Simulation summary

Task: estimate the HSE12s result for a (010)-oriented surface of Cr₂ScTe₄ (space group C2/m) (9.9 Å thin film).
Answer: computed band gap 0.00 eV